Q: What does harmonic transition-state theory on rev-vdW-DF2 give for the reaction Ru(CH2CHCHCH2)(PhEt)* + O* → Ru(CH2CHCHCH2)* + cyclo[C(CH2CH3)CH(O)CHCHCHCH]* on Ru(10-15) (PhEt: ethylbenzene) (remark: this method missed its lab check on barriers; the path may rise further; a much lower path may exist; only an estimate, as no saddle converged)?
A: The common logarithm of the rate constant of the forward reaction in s⁻¹ per site, at 200 °C and unit coverages is -23.1, the common logarithm of the rate constant of the forward reaction in s⁻¹ per site, at 300 °C and unit coverages is -17.4, the common logarithm of the rate constant of the forward reaction in s⁻¹ per site, at 400 °C and unit coverages is -13.3 and the log10(k_rev/s⁻¹) at 300 °C, per site at unit coverages is -16.6.

Task: estimate the harmonic transition-state theory on r2SCAN+rVV10//rev-vdW-DF2 result for the elementary step SiI2* → SiI* + I* at the Co/Si-terminated (100) surface of CoSi (remark: the same calculation in rev-vdW-DF2 missed its lab check on barriers; the slab's lower magnetic state isn't used).
Answer: log10 kf(200 °C) in s⁻¹ 9.7, log10 kf(300 °C) in s⁻¹ 10.2, log10 kf(400 °C) in s⁻¹ 10.5, log10(k_rev/s⁻¹) at 300 °C, per site at unit coverages 10.5 and log10 of the reactive sticking coefficient at 300 °C 0.0

Q: What does harmonic transition-state theory on RPBE//rev-vdW-DF2 give for the CH2CH* + O* → CH2C* + OH* step on the (110) surface of W?
A: The common logarithm of the rate constant of the forward reaction in s⁻¹ per site, at 200 °C and unit coverages is -3.5, the common logarithm of the rate constant of the forward reaction in s⁻¹ per site, at 300 °C and unit coverages is -0.5, the common logarithm of the rate constant of the forward reaction in s⁻¹ per site, at 400 °C and unit coverages is 1.5 and the log10(k_rev/s⁻¹) at 300 °C, per site at unit coverages is 8.8.

Task: estimate the harmonic transition-state theory on optB88-vdW//rev-vdW-DF2 result for Rh(cyclo[C(CH2)CHCHCHCH])(chd)* dissociation on Rh(211) (forming Rh(chd)* + cyclo[C(CH2)CHCHCHCH]*) (chd: 1,3-cyclohexadiene) (remark: the same calculation in rev-vdW-DF2 missed its lab check on barriers; a bond is so stretched that an adsorbate may be little more than its pieces; no saddle, as the path falls straight to the products).
Answer: log10 kf(200 °C) in s⁻¹ 11.8, log10 kf(300 °C) in s⁻¹ 12.0 and log10 kf(400 °C) in s⁻¹ 12.1

Task: estimate the harmonic transition-state theory on optB88-vdW//rev-vdW-DF2 result for the reaction Mo((CH3)3CN)2(N(CH3)2)(NH2)* → Mo((CH3)3CN)2(N(CH3)2)* + NH2* on Mo/N-terminated β-Mo2N(001) (remark: the same calculation in rev-vdW-DF2 missed its lab check on barriers; the program warned about an electronic state).
Answer: log10 kf(200 °C) in s⁻¹ 3.1, log10 kf(300 °C) in s⁻¹ 4.9, log10 kf(400 °C) in s⁻¹ 6.2 and log10(k_rev/s⁻¹) at 300 °C, per site at unit coverages 9.4

Task: estimate the harmonic transition-state theory on rev-vdW-DF2 result for the elementary step CH3* → CH2* + H* at the Ni/Si-terminated (111) surface of NiSi (remark: this method missed its lab check on barriers).
Answer: log10 kf(200 °C) in s⁻¹ -2.2, log10 kf(300 °C) in s⁻¹ 0.3, log10 kf(400 °C) in s⁻¹ 2.1 and log10(k_rev/s⁻¹) at 300 °C, per site at unit coverages 2.2

Q: What does harmonic transition-state theory on r2SCAN+rVV10//rev-vdW-DF2 give for the reaction CH4* → CH3* + H* on Al/Rh-terminated RhAl(110) (remark: the same calculation in rev-vdW-DF2 missed its lab check on barriers)?
A: The log10 kf(200 °C) in s⁻¹ is 3.8, the log10 kf(300 °C) in s⁻¹ is 5.0, the log10 kf(400 °C) in s⁻¹ is 5.8, the log10(k_rev/s⁻¹) at 300 °C, per site at unit coverages is 6.7 and the log10 of the reactive sticking coefficient at 300 °C is -6.2.

Task: estimate the harmonic transition-state theory on rev-vdW-DF2 result for the reaction HMe-amd* → Me-amd* + H* on Cu(111) (HMe-amd: N,N'-dimethylacetamidine, Me-amd: N,N'-dimethylacetamidinate) (remark: this method missed its lab check on barriers).
Answer: log10 kf(200 °C) in s⁻¹ 5.7, log10 kf(300 °C) in s⁻¹ 6.9, log10 kf(400 °C) in s⁻¹ 7.7, log10(k_rev/s⁻¹) at 300 °C, per site at unit coverages 6.5 and log10 of the reactive sticking coefficient at 300 °C -2.2

Q: What does harmonic transition-state theory on rev-vdW-DF2 give for the reaction CHNH2* → CHNH* + H* on Si-terminated NbSi2(10-12) (remark: this method missed its lab check on barriers; the surface itself rearranges)?
A: The log10 kf(200 °C) in s⁻¹ is 4.7, the log10 kf(300 °C) in s⁻¹ is 6.2, the log10 kf(400 °C) in s⁻¹ is 7.3 and the log10(k_rev/s⁻¹) at 300 °C, per site at unit coverages is 2.2.

Task: estimate the harmonic transition-state theory on RPBE//rev-vdW-DF2 result for Al–I bond scission on Al-terminated θ-CuAl2(001) (Al(N(CH3)2)2I* → Al(N(CH3)2)2* + I*).
Answer: log10 kf(200 °C) in s⁻¹ 5.0, log10 kf(300 °C) in s⁻¹ 6.4, log10 kf(400 °C) in s⁻¹ 7.3, log10(k_rev/s⁻¹) at 300 °C, per site at unit coverages 7.3 and log10 of the reactive sticking coefficient at 300 °C -3.0

Q: What does harmonic transition-state theory on optB88-vdW//rev-vdW-DF2 give for the reaction CH3CH* → CH3* + CH* on Al/Ni-terminated NiAl(110) (remark: the same calculation in rev-vdW-DF2 missed its lab check on barriers)?
A: The log10 kf(200 °C) in s⁻¹ is 1.6, the log10 kf(300 °C) in s⁻¹ is 3.6, the log10 kf(400 °C) in s⁻¹ is 5.0 and the log10(k_rev/s⁻¹) at 300 °C, per site at unit coverages is 4.0.

Task: estimate the harmonic transition-state theory on optB88-vdW//rev-vdW-DF2 result for the reaction Mo(C6H6)2* → Mo(cyclo[CCHCHCHCHCH])(C6H6)* + H* on Mo(110) precovered with 11.4 O per nm² (1.75 nm² cell) (remark: the same calculation in rev-vdW-DF2 missed its lab check on clean surfaces' barriers; includes a transfer of charge that depends on the cell, and is probably overstated; the layer has a lower arrangement that the search missed; the barrier may be too high, as the path starts above the reactants' lowest state; the layer rearranges into a higher form than its reference, and a lower one may exist).
Answer: log10 kf(200 °C) in s⁻¹ -0.5, log10 kf(300 °C) in s⁻¹ 1.8 and log10 kf(400 °C) in s⁻¹ 3.4

Task: estimate the harmonic transition-state theory on r2SCAN+rVV10//rev-vdW-DF2 result for the elementary step Al(CH3)2I* + * → Al(CH3)2* + I* on Al3Ti(110) with Al termination (remark: the same calculation in rev-vdW-DF2 missed its lab check on barriers; an adsorbate has partly split; no saddle, as the path falls straight to the products; further bonds break past the saddle).
Answer: log10 kf(200 °C) in s⁻¹ 13.0, log10 kf(300 °C) in s⁻¹ 12.9 and log10 kf(400 °C) in s⁻¹ 12.8

Q: What does harmonic transition-state theory on r2SCAN+rVV10//rev-vdW-DF2 give for the reaction SiClI* → SiI* + Cl* on Ni-terminated δ-Ni2Si(100) (axes b < a < c) (remark: the same calculation in rev-vdW-DF2 missed its lab check on barriers; an adsorbate has partly split)?
A: The log10 kf(200 °C) in s⁻¹ is 4.5, the log10 kf(300 °C) in s⁻¹ is 5.8 and the log10 kf(400 °C) in s⁻¹ is 6.8.

Task: estimate the harmonic transition-state theory on r2SCAN+rVV10//rev-vdW-DF2 result for Ru(CO)5* dissociation to Ru(CO)4* + CO* on RuAl(100)-Al (remark: the same calculation in rev-vdW-DF2 missed its lab check on barriers).
Answer: log10 kf(200 °C) in s⁻¹ 9.4, log10 kf(300 °C) in s⁻¹ 10.4, log10 kf(400 °C) in s⁻¹ 11.1, log10(k_rev/s⁻¹) at 300 °C, per site at unit coverages 6.6 and log10 of the reactive sticking coefficient at 300 °C 0.0

Task: estimate the harmonic transition-state theory on RPBE//rev-vdW-DF2 result for breakdown of CH3NC(CH3)(O)NCH3 already adsorbed on iridium (111) into CH3NC(CH3)O* and CH3N*.
Answer: log10 kf(200 °C) in s⁻¹ 10.5, log10 kf(300 °C) in s⁻¹ 11.0, log10 kf(400 °C) in s⁻¹ 11.4 and log10(k_rev/s⁻¹) at 300 °C, per site at unit coverages -6.8

Task: estimate the harmonic transition-state theory on rev-vdW-DF2 result for Ti(NH2)F2* → TiF2* + NH2* on N/Ti-terminated TiN(100) (remark: this method missed its lab check on barriers).
Answer: log10 kf(200 °C) in s⁻¹ -0.6, log10 kf(300 °C) in s⁻¹ 1.7, log10 kf(400 °C) in s⁻¹ 3.4 and log10(k_rev/s⁻¹) at 300 °C, per site at unit coverages 10.0

Task: estimate the harmonic transition-state theory on r2SCAN+rVV10//rev-vdW-DF2 result for the reaction Al(MeCp)I* → Al(MeCp)* + I* on Al/Sc-terminated Al3Sc(111) (remark: the same calculation in rev-vdW-DF2 missed its lab check on barriers; an adsorbate has partly split).
Answer: log10 kf(200 °C) in s⁻¹ 11.8, log10 kf(300 °C) in s⁻¹ 11.9 and log10 kf(400 °C) in s⁻¹ 12.0

Q: What does harmonic transition-state theory on optB88-vdW//rev-vdW-DF2 give for the reaction (Cp)* → cyclo[CCHCHCHCH]* + H* on Al-terminated γ-TiAl(110) (remark: the same calculation in rev-vdW-DF2 missed its lab check on barriers)?
A: The log10 kf(200 °C) in s⁻¹ is 2.5, the log10 kf(300 °C) in s⁻¹ is 4.2, the log10 kf(400 °C) in s⁻¹ is 5.5 and the log10(k_rev/s⁻¹) at 300 °C, per site at unit coverages is 4.0.

Q: What does harmonic transition-state theory on r2SCAN+rVV10//rev-vdW-DF2 give for acac* + CH3CH2OH* → Hacac* + CH3CH2O* on Ni(111) (Hacac: acetylacetone (enol), acac: acetylacetonate) (remark: the same calculation in rev-vdW-DF2 missed its lab check on barriers; a lower minimum lies just before the saddle)?
A: The common logarithm of the rate constant of the forward reaction in s⁻¹ per site, at 200 °C and unit coverages is 12.9, the common logarithm of the rate constant of the forward reaction in s⁻¹ per site, at 300 °C and unit coverages is 12.8 and the common logarithm of the rate constant of the forward reaction in s⁻¹ per site, at 400 °C and unit coverages is 12.7.

Task: estimate the harmonic transition-state theory on rev-vdW-DF2 result for the elementary step N(CH3)2* + * → CH3NCH2* + H* on NiSi2(111) with Si termination (remark: this method missed its lab check on barriers).
Answer: log10 kf(200 °C) in s⁻¹ 3.5, log10 kf(300 °C) in s⁻¹ 5.1, log10 kf(400 °C) in s⁻¹ 6.2 and log10(k_rev/s⁻¹) at 300 °C, per site at unit coverages 9.9

Task: estimate the harmonic transition-state theory on r2SCAN+rVV10//rev-vdW-DF2 result for the reaction CH2CO* → CH2C* + O* on Co(0001) (remark: the same calculation in rev-vdW-DF2 missed its lab check on barriers).
Answer: log10 kf(200 °C) in s⁻¹ 5.1, log10 kf(300 °C) in s⁻¹ 6.5, log10 kf(400 °C) in s⁻¹ 7.5, log10(k_rev/s⁻¹) at 300 °C, per site at unit coverages 1.1 and log10 of the reactive sticking coefficient at 300 °C 0.0

Task: estimate the harmonic transition-state theory on rev-vdW-DF2 result for SiHOH* dissociation to OH* + SiH* on Mo3Si(110)-Si (remark: this method missed its lab check on barriers).
Answer: log10 kf(200 °C) in s⁻¹ 7.5, log10 kf(300 °C) in s⁻¹ 8.4, log10 kf(400 °C) in s⁻¹ 9.0 and log10(k_rev/s⁻¹) at 300 °C, per site at unit coverages 10.1

Task: estimate the harmonic transition-state theory on RPBE//rev-vdW-DF2 result for the surface reaction SiHF3* → SiHF2* + F* on the Si-terminated IrSi(011) surface (axes b < a < c) (remark: the path may rise further; only an estimate, as no saddle converged; further bonds break past the saddle; the reactant is unbound in this method, so this means little).
Answer: log10 kf(200 °C) in s⁻¹ 8.2, log10 kf(300 °C) in s⁻¹ 8.8 and log10 kf(400 °C) in s⁻¹ 9.2

Q: What does harmonic transition-state theory on RPBE//rev-vdW-DF2 give for the reaction chain-C6* → CCCCC* + C* on Si-terminated CoSi2(111) (chain-C6: a chain of bare carbon atoms) (remark: the surface itself rearranges)?
A: The log10 kf(200 °C) in s⁻¹ is 0.0, the log10 kf(300 °C) in s⁻¹ is 2.3 and the log10 kf(400 °C) in s⁻¹ is 4.0.

Q: What does harmonic transition-state theory on optB88-vdW//rev-vdW-DF2 give for the surface reaction SiHCl3* → SiHCl2* + Cl* on the Si-terminated PtSi(011) surface (axes b < a < c) (remark: the same calculation in rev-vdW-DF2 missed its lab check on barriers; the saddle is mainly another motion than the bond's breaking)?
A: The log10 kf(200 °C) in s⁻¹ is 7.1, the log10 kf(300 °C) in s⁻¹ is 8.1, the log10 kf(400 °C) in s⁻¹ is 8.7, the log10(k_rev/s⁻¹) at 300 °C, per site at unit coverages is -3.3 and the log10 of the reactive sticking coefficient at 300 °C is -4.0.

Task: estimate the harmonic transition-state theory on r2SCAN+rVV10//rev-vdW-DF2 result for the elementary step CH3CHCH* → CH3CCH* + H* at the Al/Ir-terminated (110) surface of IrAl (remark: the same calculation in rev-vdW-DF2 missed its lab check on barriers).
Answer: log10 kf(200 °C) in s⁻¹ 9.1, log10 kf(300 °C) in s⁻¹ 9.8, log10 kf(400 °C) in s⁻¹ 10.3 and log10(k_rev/s⁻¹) at 300 °C, per site at unit coverages 2.0

Task: estimate the harmonic transition-state theory on r2SCAN+rVV10//rev-vdW-DF2 result for the TaCl5 + AlI2 → TaCl4 + AlClI2 reaction with all species adsorbed on Al-terminated Al3Ta(110) (remark: the same calculation in rev-vdW-DF2 missed its lab check on barriers).
Answer: common logarithm of the rate constant of the forward reaction in s⁻¹ per site, at 200 °C and unit coverages 11.6, common logarithm of the rate constant of the forward reaction in s⁻¹ per site, at 300 °C and unit coverages 11.7 and common logarithm of the rate constant of the forward reaction in s⁻¹ per site, at 400 °C and unit coverages 11.8

Q: What does harmonic transition-state theory on r2SCAN+rVV10//rev-vdW-DF2 give for the reaction CHCC* → CH* + C2* on Si-terminated TaSi2(10-12) (remark: the same calculation in rev-vdW-DF2 missed its lab check on barriers; the surface itself rearranges)?
A: The log10 kf(200 °C) in s⁻¹ is -2.2, the log10 kf(300 °C) in s⁻¹ is 0.4 and the log10 kf(400 °C) in s⁻¹ is 2.3.

Task: estimate the harmonic transition-state theory on optB88-vdW//rev-vdW-DF2 result for CO_ad → Cad + O_ad on the (111) surface of Pt (remark: the same calculation in rev-vdW-DF2 missed its lab check on barriers).
Answer: log10 kf(200 °C) in s⁻¹ -25.8, log10 kf(300 °C) in s⁻¹ -19.1, log10 kf(400 °C) in s⁻¹ -14.5, log10(k_rev/s⁻¹) at 300 °C, per site at unit coverages -2.5 and log10 of the reactive sticking coefficient at 300 °C -19.8